Calculated properties

crystal, symmetry, case, functional, surface energy [J m⁻²]
orthorhombic cesium lead bromide, -, "(001) facet, top layer half a layer of Br, then Pb", r²SCAN+rVV10, 0.24
orthorhombic In2PdYb, Cmcm, "(010) facet, top layer Yb, then 2 In", DFT (r2SCAN), 0.84
fluorite-type In2Pt, -, "(100) facet, top layer half a layer of Pt, then 2 In", DFT (r2SCAN), 1.26
Ti2TlC, P63/mmc, "(0001) surface, ending in half a plane of Tl over Ti", DFT (r2SCAN), 1.75